First-principles data

- B4C (space group Cm, monoclinic), (001) slab, terminated by 2 B, with BC beneath: r2SCAN work function φ 5.14 eV
- Ba4O10Sc3 (space group I4/mmm, tetragonal), (103) slab, ScO-terminated, with O beneath: r2SCAN work function φ 4.53 eV
- AlPt2SrTi (space group I-4m2, tetragonal), (103) slab, Ti-terminated, with Pt beneath: r2SCAN work function φ 3.27 eV
- La5Tl3 (space group I4/mcm, tetragonal), (100) slab, La-terminated, with Tl beneath: r2SCAN work function φ 3.20 eV